First-principles data

1. LuScH2O2Se2 (space group Pm): AM05 (remark: doubtful: it includes the strain energy of another functional's geometry) energy of mixing ΔE_mix (reference states: LuHOSe and ScHOSe, both in space group P21/m) 5.649 meV atom⁻¹